Calculated properties

According to r²SCAN, AlSiTe [R-3m] has a shear modulus μ of 17 GPa and an elastic modulus (E) of 41 GPa. According to r²SCAN, antiperovskite Co₃SnC has a shear modulus μ of 104 GPa and an elastic modulus (E) of 271 GPa.